DFT results

PBE gives a sheet of AlCl3 (+1% biaxial strain in its plane) a minimum optical phonon frequency ω_min at the Γ point (imaginary modes negative) of 103.1 cm^-1. PBE gives GaAl₂ in No. 139 (at a pressure of 2.5 GPa) a minimum optical phonon frequency ω_min at the Γ point (imaginary modes negative) of 79.04 cm^-1. PET-OMat-S (machine-learned potential) predicts that titanium orthosilicate in No. 65 (+1% biaxial strain parallel to (001)) has a minimum optical phonon frequency ω_min at the Γ point (imaginary modes negative) of 70.20 cm^-1. PBEsol gives B2PN in P-4m2 a minimum optical phonon frequency ω_min at the Γ point (imaginary modes negative) of 402.6 cm^-1. r²SCAN predicts that BaPbZr₂O₆ in No. 225 has a minimum optical phonon frequency ω_min at the Γ point (imaginary modes negative) of -140.5 cm^-1. LDA gives indium(III) nitride (ε_[11̄00] = +1.5%, uniaxial) a minimum optical phonon frequency ω_min at the Γ point (imaginary modes negative) of 84.47 cm^-1. PBEsol gives ordered GaP₀.₂₅As₀.₅Sb₀.₂₅ in No. 8 a minimum optical phonon frequency ω_min at the Γ point (imaginary modes negative) of 47.37 cm^-1. PBEsol predicts that AlAsO4 in I-4 (-3% uniaxial strain along [001]) has a minimum optical phonon frequency ω_min at the Γ point (imaginary modes negative) of 138.1 cm^-1, an orientationally averaged electronic relative permittivity εr,∞ of 2.454, an isotropically averaged refractive index n(λ → ∞) of 1.567 and an extraordinary minus ordinary refractive index of -0.003. In experiments on unstrained AlAsO4 (trigonal, P3121), the refractive index is 1.596 (at 589.6 nm). PET-OMat-S (machine-learned potential) gives wurtzite SiGe in P63mc (+3% biaxial strain in the (0001) plane, other dimensions held) a minimum optical phonon frequency ω_min at the Γ point (imaginary modes negative) of 74.89 cm^-1. PET-MAD-S 1.6 (machine-learned potential) gives cubic perovskite PbSnO3 in Pm-3m a minimum optical phonon frequency ω_min at the Γ point (imaginary modes negative) of -112.3 cm^-1. MACE-MPA-0 (machine-learned potential) predicts that FeNi in No. 123 (lattice fixed to that of FePd) has a minimum optical phonon frequency ω_min at the Γ point (imaginary modes negative) of 110.2 cm^-1. PBEsol gives Ni3Si in Pm-3m a minimum optical phonon frequency ω_min at the Γ point (imaginary modes negative) of 208.7 cm^-1. WC predicts that RuO2 in P42/mnm (at 9 GPa) has a minimum optical phonon frequency ω_min at the Γ point (imaginary modes negative) of 146.3 cm^-1. MACE-MPA-0 (machine-learned potential) predicts that SrCaCo₂O₅ in No. 47 has a minimum optical phonon frequency ω_min at the Γ point (imaginary modes negative) of -62.41 cm^-1. PET-OMat-S (machine-learned potential) gives K₂WAgBr₆ in No. 225 a minimum optical phonon frequency ω_min at the Γ point (imaginary modes negative) of -45.83 cm^-1. PET-OMat-S (machine-learned potential) gives In₂BSb₃ in No. 119 a minimum optical phonon frequency ω_min at the Γ point (imaginary modes negative) of 37.45 cm^-1.